First-principles data

Ni3CuAl4 [Pmmm, #47] | DFT-PBEsol | ΔH_f: -0.6 eV atom⁻¹
SbS [P6_3mc, #186] | r2SCAN+D3(BJ) | relative energy vs. the P-3m1 polymorph: 495.4 meV/atom
BiInTeSe [R3m, #160] | sX-LDA | calculated band gap: 0.0 eV
Ba6TiO8 [Fm-3m] | DFT-r2SCAN | shear modulus (VRH average): 42.89 GPa | aggregate Young's modulus Y (VRH): 109.8 GPa | elastic stiffness c12: 52.42 GPa | elastic stiffness c44: 40.73 GPa | Poisson's ratio (Voigt–Reuss–Hill average): 0.280